Simulation summary

r2SCAN+rVV10 with HSE06 band edges gives tellurium substituting for selenium in 2H-Se<sub>2</sub>W (in the growth that favours it most, with chemical potentials relative to the elements of -0.17 eV for Te and -0.92 eV for Se) (remark: not checked against measurements) a formation energy E<sub>f</sub> of the defect with charge 0 for a Fermi level at the top of the valence band of 0.17 eV and an E<sub>form</sub> (E<sub>F</sub> at midgap) of 0.17 eV. r2SCAN with HSE06 band edges gives silicon at an interstitial site in beta-Ga<sub>2</sub>O<sub>3</sub> in C2/m (in the growth that favours it most, with chemical potentials relative to the elements of -2.33 eV for Si) (remark: a lower state may be missing; not checked against measurements) a formation energy E<sub>f</sub> of the defect with charge +2 for a Fermi level at the top of the valence band of -1.35 eV. r2SCAN with HSE06 band edges gives copper substituting for strontium in cubic perovskite O<sub>3</sub>SrTi (in the growth that favours it most, with chemical potentials relative to the elements of -0.47 eV for Cu and -6.15 eV for Sr) (remark: not checked against measurements) a formation energy E<sub>f</sub> of the defect with charge +1 for a Fermi level at the top of the valence band of -0.15 eV, a formation energy E<sub>f</sub> of the defect with charge 0 for a Fermi level at the top of the valence band of 1.20 eV, a formation energy E<sub>f</sub> of the defect with charge -1 for a Fermi level at the top of the valence band of 3.50 eV and an E<sub>form</sub> (E<sub>F</sub> at midgap) of 1.20 eV. DFT-HSE06 gives S on O's site in cubic Sc2O3 in Ia-3 (with the pure elements as reservoirs) (remark: an unsure finite-size correction; not checked against measurements) a formation energy E<sub>f</sub> of the defect with charge +6 for a Fermi level at the top of the valence band of -4.55 eV. r2SCAN with HSE06 band edges predicts that Rh on Si's site in 4H-SiC in P63mc (on the 2b site with 4 C neighbours at a mean 1.89 Å, in the growth that favours it most, with chemical potentials relative to the elements of -1.1 eV for Rh and -0.59 eV for Si) (remark: an unsure finite-size correction; not checked against measurements) has a formation energy E<sub>f</sub> of the defect with charge -3 for a Fermi level at the top of the valence band of 13.91 eV. r2SCAN with HSE06 band edges predicts that arsenic substituting for zirconium in ordered Hf<sub>0.5</sub>Zr<sub>0.5</sub>O<sub>2</sub> in P2<sub>1</sub> (an ordered alloy, in the growth that favours it most, with chemical potentials relative to the elements of -0.76 eV for As and -8.04 eV for Zr) (remark: not checked against measurements) has a formation energy E<sub>f</sub> of the defect with charge +1 for a Fermi level at the top of the valence band of -1.01 eV, a formation energy E<sub>f</sub> of the defect with charge 0 for a Fermi level at the top of the valence band of 1.80 eV, a formation energy E<sub>f</sub> of the defect with charge -1 for a Fermi level at the top of the valence band of 3.84 eV and an E<sub>form</sub> (E<sub>F</sub> at midgap) of 0.98 eV. r2SCAN+rVV10 with HSE06 band edges predicts that iron substituting for aluminum in AlSb in F-43m (in the growth that favours it most, with chemical potentials relative to the elements of -0.1 eV for Fe and -0.48 eV for Al) (remark: not checked against measurements) has a formation energy E<sub>f</sub> of the defect with charge 0 for a Fermi level at the top of the valence band of 1.49 eV, a formation energy E<sub>f</sub> of the defect with charge -1 for a Fermi level at the top of the valence band of 2.26 eV, a formation energy E<sub>f</sub> of the defect with charge -2 for a Fermi level at the top of the valence band of 3.93 eV and an E<sub>form</sub> (E<sub>F</sub> at midgap) of 1.38 eV. r2SCAN with HSE06 band edges gives boron at an interstitial site in α-quartz O<sub>2</sub>Si in P3<sub>2</sub>21 (in the growth that favours it most, with chemical potentials relative to the elements of -0.12 eV for B) (remark: a lower state may be missing; not checked against measurements) a formation energy E<sub>f</sub> of the defect with charge +1 for a Fermi level at the top of the valence band of -0.26 eV, a formation energy E<sub>f</sub> of the defect with charge 0 for a Fermi level at the top of the valence band of 4.59 eV, a formation energy E<sub>f</sub> of the defect with charge -1 for a Fermi level at the top of the valence band of 9.37 eV, a formation energy E<sub>f</sub> of the defect with charge -2 for a Fermi level at the top of the valence band of 16.74 eV and an E<sub>form</sub> (E<sub>F</sub> at midgap) of 3.64 eV. r2SCAN with HSE06 band edges gives Si on O's site in HfO2 in P42/nmc (in the growth that favours it most, with chemical potentials relative to the elements of 0 eV for Si and -4.77 eV for O) (remark: not checked against measurements) a formation energy E<sub>f</sub> of the defect with charge +5 for a Fermi level at the top of the valence band of -16.09 eV, a formation energy E<sub>f</sub> of the defect with charge +4 for a Fermi level at the top of the valence band of -12.32 eV, a formation energy E<sub>f</sub> of the defect with charge +2 for a Fermi level at the top of the valence band of -2.54 eV, a formation energy E<sub>f</sub> of the defect with charge +1 for a Fermi level at the top of the valence band of 2.16 eV and a formation energy E<sub>f</sub> of the defect with charge -1 for a Fermi level at the top of the valence band of 11.08 eV. DFT-HSE06 predicts that La on Si's site in diamond cubic Si in Fd-3m (with the pure elements as reservoirs) (remark: a hybrid suits this metal reservoir poorly; not checked against measurements) has a formation energy E<sub>f</sub> of the defect with charge -1 for a Fermi level at the top of the valence band of 3.36 eV. DFT-HSE06 gives sulfur substituting for oxygen in rhombohedral FOY (with the pure elements as reservoirs) (remark: an unsure finite-size correction; not checked against measurements) a formation energy E<sub>f</sub> of the defect with charge +6 for a Fermi level at the top of the valence band of -5.34 eV. r2SCAN+rVV10 with HSE06 band edges gives chlorine at an interstitial site in 3R-MoS<sub>2</sub> (in the growth that favours it most, with chemical potentials relative to the elements of -1.2 eV for Cl) (remark: a lower state may be missing; not converged with the cell's size; not checked against measurements) a formation energy E<sub>f</sub> of the defect with charge +1 for a Fermi level at the top of the valence band of 3.41 eV, a formation energy E<sub>f</sub> of the defect with charge 0 for a Fermi level at the top of the valence band of 4.30 eV, a formation energy E<sub>f</sub> of the defect with charge -1 for a Fermi level at the top of the valence band of 4.88 eV and an E<sub>form</sub> (E<sub>F</sub> at midgap) of 4.13 eV. r2SCAN with HSE06 band edges predicts that Cl on As's site in zinc-blende GaAs in F-43m (in the growth that favours it most, with chemical potentials relative to the elements of -1.82 eV for Cl and -0.9 eV for As) (remark: not checked against measurements) has a formation energy E<sub>f</sub> of the defect with charge +2 for a Fermi level at the top of the valence band of 0.41 eV, a formation energy E<sub>f</sub> of the defect with charge +1 for a Fermi level at the top of the valence band of 1.56 eV, a formation energy E<sub>f</sub> of the defect with charge 0 for a Fermi level at the top of the valence band of 2.47 eV, a formation energy E<sub>f</sub> of the defect with charge -1 for a Fermi level at the top of the valence band of 3.97 eV, a formation energy E<sub>f</sub> of the defect with charge -2 for a Fermi level at the top of the valence band of 5.68 eV and an E<sub>form</sub> (E<sub>F</sub> at midgap) of 1.77 eV. r2SCAN+rVV10 with HSE06 band edges + a hydrogenic model with r2SCAN's band mass gives interstitial Al in In4AsP3 in P-43m (an ordered alloy, in the growth that favours it most, with chemical potentials relative to the elements of -0.76 eV for Al) (remark: a lower state may be missing; not checked against measurements) a formation energy E<sub>f</sub> of the defect with charge 0 for a Fermi level at the top of the valence band of 3.47 eV. DFT-HSE06 predicts that hydrogen substituting for nitrogen in ordered Sc<sub>0.125</sub>Al<sub>0.875</sub>N in Cm (an ordered alloy, on the 4b site with 3 Al + 1 Sc neighbours at a mean 1.91 Å, with the pure elements as reservoirs) (remark: not checked against measurements) has a formation energy E<sub>f</sub> of the defect with charge -2 for a Fermi level at the top of the valence band of 13.54 eV. r2SCAN with HSE06 band edges gives In on Ta's site in B-Ta2O5 in C2/c (in the growth that favours it most, with chemical potentials relative to the elements of -3.33 eV for In and -8.07 eV for Ta) (remark: not checked against measurements) a formation energy E<sub>f</sub> of the defect with charge 0 for a Fermi level at the top of the valence band of 4.43 eV, a formation energy E<sub>f</sub> of the defect with charge -2 for a Fermi level at the top of the valence band of 6.29 eV and an E<sub>form</sub> (E<sub>F</sub> at midgap) of 1.55 eV. r2SCAN with HSE06 band edges gives iridium substituting for zirconium in O<sub>2</sub>Zr in P4<sub>2</sub>/nmc (in the growth that favours it most, with chemical potentials relative to the elements of -0.66 eV for Ir and -8.96 eV for Zr) (remark: not checked against measurements) a formation energy E<sub>f</sub> of the defect with charge +6 for a Fermi level at the top of the valence band of -6.74 eV, a formation energy E<sub>f</sub> of the defect with charge +5 for a Fermi level at the top of the valence band of -5.69 eV, a formation energy E<sub>f</sub> of the defect with charge +4 for a Fermi level at the top of the valence band of -4.37 eV, a formation energy E<sub>f</sub> of the defect with charge +3 for a Fermi level at the top of the valence band of -3.09 eV, a formation energy E<sub>f</sub> of the defect with charge +2 for a Fermi level at the top of the valence band of -2.07 eV and a formation energy E<sub>f</sub> of the defect with charge +1 for a Fermi level at the top of the valence band of -0.24 eV. r2SCAN+rVV10 with HSE06 band edges predicts that substitutional fluorine in t-Te (in the growth that favours it most, with chemical potentials relative to the elements of -2.85 eV for F and 0 eV for Te) (remark: an unsure finite-size correction; not checked against measurements) has a formation energy E<sub>f</sub> of the defect with charge +1 for a Fermi level at the top of the valence band of 1.10 eV, a formation energy E<sub>f</sub> of the defect with charge 0 for a Fermi level at the top of the valence band of 1.28 eV, a formation energy E<sub>f</sub> of the defect with charge -1 for a Fermi level at the top of the valence band of 1.54 eV and an E<sub>form</sub> (E<sub>F</sub> at midgap) of 1.24 eV. r2SCAN+rVV10 with HSE06 band edges gives tin substituting for sulfur in tungstenite (S<sub>2</sub>W) in P6<sub>3</sub>/mmc (in the growth that favours it most, with chemical potentials relative to the elements of 0 eV for Sn and -1.37 eV for S) (remark: not converged with the cell's size; not checked against measurements) a formation energy E<sub>f</sub> of the defect with charge +1 for a Fermi level at the top of the valence band of 2.31 eV, a formation energy E<sub>f</sub> of the defect with charge 0 for a Fermi level at the top of the valence band of 2.38 eV, a formation energy E<sub>f</sub> of the defect with charge -1 for a Fermi level at the top of the valence band of 3.05 eV, a formation energy E<sub>f</sub> of the defect with charge -2 for a Fermi level at the top of the valence band of 4.18 eV and an E<sub>form</sub> (E<sub>F</sub> at midgap) of 2.26 eV. r2SCAN with HSE06 band edges gives interstitial B in C in Fd-3m (in the growth that favours it most, with chemical potentials relative to the elements of -0.19 eV for B) (remark: a lower state may be missing; the guest may have taken a host atom's site; not checked against measurements) a formation energy E<sub>f</sub> of the defect with charge 0 for a Fermi level at the top of the valence band of 10.98 eV and a formation energy E<sub>f</sub> of the defect with charge -2 for a Fermi level at the top of the valence band of 18.61 eV. r2SCAN with HSE06 band edges gives gold substituting for indium in GaInO<sub>4</sub>Zn in R3m (in the growth that favours it most, with chemical potentials relative to the elements of 0 eV for Au and -2.98 eV for In) (remark: not checked against measurements) a formation energy E<sub>f</sub> of the defect with charge +2 for a Fermi level at the top of the valence band of -0.64 eV, a formation energy E<sub>f</sub> of the defect with charge +1 for a Fermi level at the top of the valence band of 0.68 eV, a formation energy E<sub>f</sub> of the defect with charge 0 for a Fermi level at the top of the valence band of 2.40 eV, a formation energy E<sub>f</sub> of the defect with charge -1 for a Fermi level at the top of the valence band of 5.21 eV, a formation energy E<sub>f</sub> of the defect with charge -2 for a Fermi level at the top of the valence band of 8.66 eV and an E<sub>form</sub> (E<sub>F</sub> at midgap) of 2.19 eV. r2SCAN+rVV10 with HSE06 band edges predicts that molybdenum substituting for cadmium in wurtzite CdSe (in the growth that favours it most, with chemical potentials relative to the elements of 0 eV for Mo and -0.32 eV for Cd) (remark: an unsure finite-size correction; not checked against measurements) has a formation energy E<sub>f</sub> of the defect with charge +4 for a Fermi level at the top of the valence band of 1.20 eV and a formation energy E<sub>f</sub> of the defect with charge +3 for a Fermi level at the top of the valence band of 0.66 eV. r2SCAN with HSE06 band edges predicts that Sr on Mg's site in MgO in Fm-3m (in the growth that favours it most, with chemical potentials relative to the elements of -0.08 eV for Sr and -0.11 eV for Mg) (remark: not checked against measurements) has a formation energy E<sub>f</sub> of the defect with charge 0 for a Fermi level at the top of the valence band of 2.83 eV. r2SCAN with HSE06 band edges gives boron substituting for sulfur in cubic CdS in F-43m (in the growth that favours it most, with chemical potentials relative to the elements of -0.1 eV for B and -1.61 eV for S) (remark: not checked against measurements) a formation energy E<sub>f</sub> of the defect with charge +3 for a Fermi level at the top of the valence band of -0.16 eV, a formation energy E<sub>f</sub> of the defect with charge +2 for a Fermi level at the top of the valence band of 1.48 eV, a formation energy E<sub>f</sub> of the defect with charge +1 for a Fermi level at the top of the valence band of 2.50 eV, a formation energy E<sub>f</sub> of the defect with charge 0 for a Fermi level at the top of the valence band of 4.44 eV, a formation energy E<sub>f</sub> of the defect with charge -1 for a Fermi level at the top of the valence band of 5.99 eV and a formation energy E<sub>f</sub> of the defect with charge -2 for a Fermi level at the top of the valence band of 8.32 eV. r2SCAN with HSE06 band edges predicts that boron substituting for gallium in zinc blende GaP (in the growth that favours it most, with chemical potentials relative to the elements of -0.26 eV for B and -0.35 eV for Ga) (remark: not checked against measurements) has a formation energy E<sub>f</sub> of the defect with charge 0 for a Fermi level at the top of the valence band of 1.27 eV and an E<sub>form</sub> (E<sub>F</sub> at midgap) of 1.27 eV. r2SCAN with HSE06 band edges predicts that Ni on Si's site in Si2ON2 in Cmc21 (in the growth that favours it most, with chemical potentials relative to the elements of -0.02 eV for Ni and -1.69 eV for Si) (remark: an unsure finite-size correction; not checked against measurements) has a formation energy E<sub>f</sub> of the defect with charge -3 for a Fermi level at the top of the valence band of 17.39 eV. r2SCAN+rVV10 with HSE06 band edges + a hydrogenic model with r2SCAN's band mass predicts that copper at an interstitial site in zinc blende InSb (in the growth that favours it most, with chemical potentials relative to the elements of 0 eV for Cu) (remark: an unsure finite-size correction; a lower state may be missing; not checked against measurements) has a formation energy E<sub>f</sub> of the defect with charge 0 for a Fermi level at the top of the valence band of 1.17 eV. DFT-HSE06 predicts that boron substituting for nitrogen in ordered In<sub>0.125</sub>Al<sub>0.875</sub>N in Cm (an ordered alloy, on the 2a site with 4 Al neighbours at a mean 1.94 Å, with the pure elements as reservoirs) (remark: not checked against measurements) has a formation energy E<sub>f</sub> of the defect with charge -2 for a Fermi level at the top of the valence band of 12.44 eV. r2SCAN+rVV10 with HSE06 band edges predicts that copper substituting for germanium in α-GeSe in Pnma (in the growth that favours it most, with chemical potentials relative to the elements of -0.21 eV for Cu and 0 eV for Ge) (remark: not checked against measurements) has a formation energy E<sub>f</sub> of the defect with charge -1 for a Fermi level at the top of the valence band of 1.12 eV, a formation energy E<sub>f</sub> of the defect with charge -2 for a Fermi level at the top of the valence band of 2.87 eV, a formation energy E<sub>f</sub> of the defect with charge -3 for a Fermi level at the top of the valence band of 3.93 eV and an E<sub>form</sub> (E<sub>F</sub> at midgap) of 0.44 eV. r2SCAN+rVV10 with HSE06 band edges predicts that iron substituting for germanium in cristobalite-like GeSe<sub>2</sub> in I-42d (in the growth that favours it most, with chemical potentials relative to the elements of -0.64 eV for Fe and -0.53 eV for Ge) (remark: the defect may not keep this charge in a larger cell; not checked against measurements) has a formation energy E<sub>f</sub> of the defect with charge +2 for a Fermi level at the top of the valence band of 1.35 eV. r2SCAN+rVV10 with HSE06 band edges gives tungsten at an interstitial site in CdI2-type HfS<sub>2</sub> (in the growth that favours it most, with chemical potentials relative to the elements of 0 eV for W) (remark: a lower state may be missing; not converged with the cell's size; the defect may not keep this charge in a larger cell; not checked against measurements) a formation energy E<sub>f</sub> of the defect with charge +6 for a Fermi level at the top of the valence band of -1.42 eV and a formation energy E<sub>f</sub> of the defect with charge +5 for a Fermi level at the top of the valence band of -1.80 eV. r2SCAN+rVV10 with HSE06 band edges predicts that carbon substituting for antimony in rhombohedral Sb<sub>2</sub>Te<sub>3</sub> in R-3m (in the growth that favours it most, with chemical potentials relative to the elements of 0 eV for C and -0.33 eV for Sb) (remark: an unsure finite-size correction; not checked against measurements) has a formation energy E<sub>f</sub> of the defect with charge +1 for a Fermi level at the top of the valence band of 3.83 eV, a formation energy E<sub>f</sub> of the defect with charge 0 for a Fermi level at the top of the valence band of 3.94 eV, a formation energy E<sub>f</sub> of the defect with charge -1 for a Fermi level at the top of the valence band of 4.17 eV and an E<sub>form</sub> (E<sub>F</sub> at midgap) of 3.94 eV.